First-principles data

Formula & Space group & System & Functional & Remark & Result \\
\hline
GaAl$_{5}$AgSr & P4mm & - & r²SCAN & - & density of states within about 0.4 eV of the Fermi level 0.243 states/eV per atom; energy of mixing from SrAgAl6 and SrAgGa6 in the P4/mmm structure -44.99 meV/atom \\
WTi$_{5}$Ge$_{2}$Si$_{2}$ & Cmmm & (100)-oriented surface, film thickness 7.1 Å & r2SCAN+SOC & - & surface energy 1.85 J/m2 \\
BiAlO3 & Pnma & (100) surface, 10.8 Å film & r²SCAN & - & mean distance to the nearest neighbour 1.955 Å; distance between the film's outermost nuclei 10.18 Å; shortest distance between two atoms 1.801 Å \\
ordered Hg$_{0.25}$Zn$_{0.75}$S$_{0.75}$Te$_{0.25}$ & Cm & - & MACE-MPA-0+D3(BJ) (machine-learned potential) & - & volume 22.4 Å³/atom \\
Zn$_{2}$Co$_{3}$Nb$_{2}$ & R-3m & - & MACE-MPA-0 (machine-learned potential) & - & lowest optical phonon at the zone centre (negative if imaginary) 106.9 cm⁻¹ \\
Co$_{2}$IrW & Cmcm & - & r²SCAN & - & formation energy -0.11 eV/atom \\
TiGe$_{3}$O$_{8}$ & P2/m & neutral missing Ge atom ($\mathrm{v_{Ge}}$) (site 1 of 2), supercell size: 48 atoms, reference: pure elements & PBEsol & - & formation energy 11.33 eV \\
AgMnBr3 & C2/m & - & PBEsol & - & largest spin moment on one atom 4.472 μB \\
ordered Cs$_{0.5}$Rb$_{0.5}$Au & Amm2 & - & PBEsol & doubtful: the gap is so narrow that the bands may be crossed or inverted & calculated smallest direct gap 0.117 eV \\
Al$_{3}$N$_{2}$P & Cm & neutral missing N atom ($\mathrm{v_{N}}$) (site 4 of 4), supercell size: 36 atoms & PBEsol & doubtful: the moment doesn't fit the electron count, so bands are partly filled on this k-mesh & net spin moment of the cell 0.853 μB; largest spin moment on one atom 0.047 μB \\
Sc5CSe4 & I4/m & Br substituting for Se, 1 in 12 & r²SCAN & - & density of states within about 0.4 eV of the Fermi level 0.483 states/eV per atom \\
HgCsFCl$_{2}$ & P2$_{1}$/m & (010)-oriented surface, film thickness 9.0 Å & HSE06 & doubtful: the cells may differ in a second way, such as a distortion that only some of them made, so their differences needn't come from the stated change & ionization potential 6.90 eV \\